Computed values

ZrN [P6$_{3}$/mmc], (0001) in-plane biaxial strain of -1.5%
functional: PBEsol
unit cell dimension a: 3.118 Å
cell length c: 5.484 Å
crystal density: 7.571 g/cm^3
nearest-neighbor distance averaged over all atoms: 2.263 Å
distance from nitrogen to the closest atom in its first coordination shell: 2.263 Å
maximum first-shell N–neighbour separation r$_{max}$: 2.263 Å
measured: unstrained ZrN (fcc, Fm-3m): density = 7.32 g/cm³

MoWSe$_{2}$Te$_{2}$ [P3m1]
functional: PBE+D3(BJ)
unit cell dimension a: 3.387 Å
cell length c: 13.26 Å
crystal density: 8.737 g/cm^3
nearest-neighbor distance averaged over all atoms: 2.599 Å
distance from tellurium to the closest atom in its first coordination shell: 2.708 Å
maximum first-shell Te–neighbour separation r$_{max}$: 2.715 Å

Si2C3 [I-4m2], +1.2% uniaxial strain along [001]
functional: r²SCAN
unit cell dimension a: 2.965 Å
cell length c: 21.57 Å
crystal density: 3.231 g/cm^3
nearest-neighbor distance averaged over all atoms: 1.820 Å
distance from silicon to the closest atom in its first coordination shell: 1.858 Å
maximum first-shell Si–neighbour separation r$_{max}$: 1.864 Å

Sr5V3Ni2O15 [P-3m1]
functional: PBE+U
unit cell dimension a: 5.539 Å
cell length c: 11.55 Å